formula  case  theory  PE at 8.04 fs, referenced to the perfect lattice [eV]  PE at 11.76 fs, referenced to the perfect lattice [eV]  PE at 15.55 fs, referenced to the perfect lattice [eV]  PE at 23.35 fs, referenced to the perfect lattice [eV]  PE at 35.91 fs, referenced to the perfect lattice [eV]  PE at 50.48 fs, referenced to the perfect lattice [eV]
Sb$_{2}$Te$_{3}$  recoiling Sb atom, Bi2Te3-type, 6 Te nearest neighbours, 140 atoms, 0 K, lattice fixed at r2SCAN+rVV10, PKA launched about 3° off [000$\bar{1}$], 49° away from a bonded neighbour, passing 2.3 Å from the Sb atom lying 4.0 Å ahead, one run with an 5.76 eV PKA  r2SCAN molecular dynamics  0.11  0.23  0.39  0.84  1.76  2.64